First-principles data

Task: estimate the vdW-DF2 result for V2FeTeO5 (Cm).
Answer: net magnetic moment 0.41 μB per atom

Q: What does DFT (r2SCAN) give for barium indium gallium oxide (Ba2InGaO5) (Cm) (-0.5% (001) biaxial strain)?
A: The longest distance from Ga to its first shell of neighbours is 2.122 Å and the strain normal to the (001) plane is 0.613 %.

Q: What does mBEEF give for zirconium tungsten germanide (ZrWGe) (P4/nmm)?
A: The formation energy is -0.48 eV per atom.

Q: What does DFT (PBEsol) give for CoNiAgCu (Pmm2) (+0.5% uniaxial strain along [001]) (remark: doubtful: differences from other cells or methods may come from unequal k-meshes, smearings or other settings)?
A: The magnetocrystalline anisotropy (positive for an easy axis) is 0.062 meV/atom and the magnetocrystalline anisotropy per volume (positive for an easy axis) is 0.807 MJ/m³.

Q: What does PET-MAD-S 1.6 (machine-learned potential) give for zirconium niobium titanium germanide (Zr3NbTi2Ge4) (Amm2) (+0.8% (100) biaxial strain)?
A: The volume is 18.1 Å³ per atom.

Task: estimate the DFT (r2SCAN) result for Ge4SSe2Te (P2/m) (at 3 GPa).
Answer: longest distance from S to its first shell of neighbours 2.752 Å and change in volume -4.470 %

Q: What does DFT-LDA give for LiAlSe2 (I-42d) (-2.4% uniaxial strain along [100])?
A: The hole mass (harmonic mean over directions) is 0.547 m_e, the energy relative to the unstrained cell is 1.321 meV/atom and the uniaxial stress, positive in tension is -0.756 GPa.

Q: What does r2SCAN+SOC give for the Hf-Mo-Cu compound Hf6MoCu (Pmmm)?
A: The density of states within about 0.2 eV of the Fermi level is 1.024 states/eV per atom.

Q: What does DFT (r2SCAN) give for the Mg-Sc-Cu-Zn compound MgScCuZn (P42/mmc) (remark: doubtful)?
A: The energy relative to the F-43m order is 76.82 meV/atom.

Task: estimate the DFT (r2SCAN) result for the Pd-Au-Sn compound PdAu2Sn4 (R-3m).
Answer: lattice constant a 4.435 Å, lattice constant c 28.35 Å, density 10.06 g/cm³ and mean distance to the nearest neighbour 2.768 Å

Q: What does MS1 give for ScGaGe (Cmcm) (remark: doubtful: it includes the strain energy of another functional's geometry)?
A: The formation energy is -0.58 eV per atom.

Q: What does MACE-MPA-0 (machine-learned potential) give for Pb2SnNbO6 (P4/mmm) (remark: without LO-TO splitting)?
A: The highest zone-center phonon frequency is 586 cm⁻¹.

Q: What does DFT (PBEsol) give for Co2Ta2SiGe (Pm)?
A: The calculated band gap is 0.00 eV.

Task: estimate the SCAN+rVV10 result for lead manganese fluoride (PbMn2F6) (P-31m) (magnetic moments reversed on every other (11-20) plane).
Answer: calculated band gap 2.74 eV

Q: What does DFT (PBEsol) give for Cd3Sn3S2Te4 (Pm)?
A: The density is 6.456 g/cm³, the mean distance to the nearest neighbour is 2.781 Å, the lattice constant a is 7.389 Å, the lattice constant b is 4.216 Å, the lattice constant c is 10.47 Å and the β of the conventional cell is 91.94 °.

Task: estimate the AM05 result for CaSrNaKCl6 (R3) (remark: doubtful: it includes the strain energy of another functional's geometry).
Answer: formation energy -2.16 eV per atom